Calculated properties

Q: What does optB88-vdW//rev-vdW-DF2 give for the surface step Ir(CH3C(O)CHC(CH2)O)(C2H4)2* → Ir(C2H4)2* + CH3C(O)CHC(CH2)O* on the Ir(100) surface (remark: this method puts whole depositions too far uphill; a bond is so stretched that an adsorbate may be little more than its pieces)?
A: The reaction energy (each species adsorbed separately) is -0.77 eV.

Task: estimate the DD-r2SCAN result for P on Si's site next to a vacancy of Si in alpha-quartz SiO2 in P3221 (net spin 1 μB at charge 0 and 0 μB at charge -1, in a metastable form at charge 0) (remark: such values missed their lab check).
Answer: relaxation energy (charge 0, from the geometry of charge -1) 1.63 eV, Huang Rhys factor (charge 0, from the geometry of charge -1) 27, effective phonon energy (charge 0, along the 0/-1 configuration coordinate) 52 meV, relaxation energy (charge -1, from the geometry of charge 0) 2.05 eV, Huang Rhys factor (charge -1, from the geometry of charge 0) 30 and effective phonon energy (charge -1, along the 0/-1 configuration coordinate) 62 meV

Task: estimate the r2SCAN+rVV10//rev-vdW-DF2 result for solid Fe(C9H11O)(C5H5) (C9H11O has SMILES CCCC([O-])=C1C=CC=C1) (molecular solid, space group P212121, 4 formula units in the primitive cell) (remark: the same calculation in rev-vdW-DF2 missed its lab check on differences between like compounds; melting and decomposition are ignored).
Answer: log10 of the vapor pressure in Pa (25 °C) -3.5, log10 of the vapor pressure in Pa (75 °C) -0.6, log10 of the vapor pressure in Pa (125 °C) 1.5, log10 of the vapor pressure in Pa (175 °C) 3.2 and sublimation temperature at a vapor pressure of 1 Torr 415 K

Q: What does DFT (r2SCAN) give for F migration by the interstitial mechanism in Pd in Fm-3m (at the highest saddle for diffusion in three dimensions, F next to 4 Pd) (remark: run without spin, though r2SCAN would give the crystal moments)?
A: The vibrational energy ħω of F in the fixed host (lower of two modes across the path) is 24 meV and the vibrational energy ħω of F in the fixed host (higher of two modes across the path) is 66 meV.

Q: What does hybrid DFT (HSE06) give for gallium-site cobalt (Co_Ga) in monoclinic indium gallium zinc oxide in P2/m (Ga and Zn ordered in rows, charge -1, spin 3/2, about Cs symmetry, nucleus: In with 6 O at 2.15 to 2.22 Å, 3.6 Å from the atom with the most spin, mean of 2 alike) (remark: rough, as it's sensitive to the k-mesh; the isotropic part lacks core polarization)?
A: The isotropic ¹¹⁵In hyperfine coupling a is 4.78 MHz and the axial ¹¹⁵In hyperfine coupling b (A∥ = a + 2b) is 0.46 MHz.

Q: What does a mean-field microkinetic model on r2SCAN+rVV10//rev-vdW-DF2 (worse than guessing on published processes) give for thermally activated ALD of rhodium on Rh(100) with [RhCp(η4-butadiene)] in the first half-cycle and H2O in the second (doses: 10 Pa for 2 s then 100 Pa for 10 s, with 5 s purges) (remark: this model missed its lab check; the precursor already loosens a ligand as it lands; the model has no sink for the precursor's carbon, so any that stays limits growth; saturation is unsure, as dense layers rebuild the surface; no growth of Rh, with solid C favoured; that may be false, as this functional puts deposition too far uphill)?
A: The net Rh growth per cycle (100 °C) is 0.00 atoms/nm².

Q: What does harmonic transition-state theory on optB88-vdW//rev-vdW-DF2 give for the reaction Ru(tmm)(CO)3* → Ru(CH2C(CH)CH2)(CO)3* + H* on Ru(0001) precovered with 7.5 CO per nm² (1.59 nm² cell, tmm: trimethylenemethane) (remark: the same calculation in rev-vdW-DF2 missed its lab check on clean surfaces' barriers; may be too fast, as any rise to the separated fragments isn't counted)?
A: The log10 of the forward rate constant in s⁻¹ (200 °C) is 9.2, the log10 of the forward rate constant in s⁻¹ (300 °C) is 9.9, the log10 of the forward rate constant in s⁻¹ (400 °C) is 10.4 and the log10 of the reaction probability per collision from the gas (300 °C, if the layer doesn't block it) is 0.0.

Q: What does HSE06 (partly with r2SCAN force constants) + T-matrix and Boltzmann transport give for boron replacing zinc in zinc telluride (ZnTe) in F-43m (charge +1, no free-carrier scattering) (remark: the same calculation in r2SCAN missed its lab check on dopants that give free carriers; the defect's scattering is probably a little low)?
A: The lattice thermal conductivity at 300 K (1e17 defects/cm³) is 17.9 W/(m K), the lattice thermal conductivity at 300 K (1e18 defects/cm³) is 17.9 W/(m K), the lattice thermal conductivity at 300 K (1e19 defects/cm³) is 17.3 W/(m K), the lattice thermal conductivity at 300 K (1e20 defects/cm³) is 13.8 W/(m K) and the lattice thermal conductivity at 300 K (1e21 defects/cm³) is 6.61 W/(m K).

Task: estimate the HSE06 on r2SCAN+rVV10 geometries result for tin-doped ZrO2 in the polar Pca2_1 phase, Sn on 6.25% of cation sites ((001) epitaxial film, biaxial strain of -2%, alloy modelled by one Zr30Sn2O64 SQS, spatially uniform switching by oxygen transit through the metal planes, via Pbcm).
Answer: calculated band gap (at the transition state) 5.46 eV

Q: What does DFT (r2SCAN) give for yttrium diffusing by the vacancy mechanism in hexagonal osmium in P63/mmc (substitutional on the Os site, paired with V_Os) (remark: not checked against measurements)?
A: The migration barrier (within the (001) plane) is 3.10 eV, the upper bound on the migration barrier (in all three dimensions) is 3.27 eV, the top of the highest hop in which the guest moves (above the lowest guest-vacancy pair) is 0.82 eV and the solute-vacancy binding energy (positive if they attract) is 0.98 eV.

Q: What does r2SCAN+rVV10 give for a C atom (bonded to 3 H and Pt; one of 2 alike) of intact adsorbed Pt(MeCp)Me3 on uncovered (110) face of tungsten (adsorption density 0.88 nm⁻²) (remark: partly dissociated, with a bond stretched by over 18%; at best metastable, as a reacted form is lower)?
A: The bond length C-H is 1.09 Å, the bond length C-Pt is 2.13 Å and the height above the adsorbate-free surface's top heavy atom is 3.8 Å.

Q: What does r2SCAN-D4/SMD//B3LYP-D4 give for the solution-phase (aqueous) cleavage of Si-O in SiH3-OH by the OH⁻ ion (3 added explicit waters, c(etchant) = 1 mol/L, along the associative path) (remark: this method missed its lab check)?
A: The Gibbs energy of the reactant complex relative to the separated reactants (25 °C) is -17.0 kJ/mol, the Gibbs energy of the first transition state relative to the separated reactants (Si-O forms, 25 °C) is 36.0 kJ/mol, the Gibbs energy of the intermediate relative to the separated reactants (adduct, 25 °C) is 12.4 kJ/mol, the Gibbs energy of the second transition state relative to the separated reactants (Si-O breaks, 25 °C) is 34.4 kJ/mol and the Gibbs energy of the product complex relative to the separated reactants (25 °C) is -19.7 kJ/mol.

Task: estimate the LAK on r2SCAN geometries result for an O atom (bonded to 3 In; to 3 In and 1 Zn without the defect; 2.85 Å from the defect) at an O vacancy (charge +2; the missing O was bonded to 2 In, 1 Ga and 1 Zn; nearest metals In at 2.3 Å, In at 2.6 Å, Zn at 2.7 Å, Ga at 2.7 Å and In at 3.4 Å) in amorphous In-Ga-Zn oxide (In:Ga:Zn = 2:3:1) (remark: such values missed their lab check; a learned potential made the glass).
Answer: quadrupole coupling C_Q of ¹⁷O 4.10 MHz

Task: estimate the r2SCAN on HSE06 geometries result for Ti on Hf's site next to Zr on Hf's site in monoclinic HfO2 in P21/c (charge -2, spin 1, about C1 symmetry, nucleus: O with 3 Hf at 2.10 to 2.19 Å and 1 Ti at 2.25 Å, 2.25 Å from the atom with the most spin).
Answer: net spin on the atom (in its Voronoi cell) 0.039 electrons

Q: What does DFT (r2SCAN) give for cubic ruthenium monosilicide in Pm-3m (shear plane (112), shear direction [11-1], remaining stresses zero) (remark: not checked against measurements; approximate; only a few wavevectors were tested)?
A: The true stress at the first instability (by a soft phonon) is 14.2 GPa and the engineering shear strain at the first instability is 11.4 %.

Task: estimate the PBE0-D3(BJ)/SMD//B3LYP-D4 result for the hydrolysis of the Si–H bond of the silicon cluster model Si(SiH3)3-H in water (no additional explicit H2O molecules, 1 mol/L etchant, direct route without an adduct) (remark: this method missed its lab check).
Answer: Gibbs energy of the reactant complex relative to the separated reactants (25 °C) 8.9 kJ/mol, Gibbs energy of the transition state relative to the separated reactants (Si-O forms, Si-H breaks and H transfer, 25 °C) 182.5 kJ/mol and Gibbs energy of the product complex relative to the separated reactants (25 °C) -15.8 kJ/mol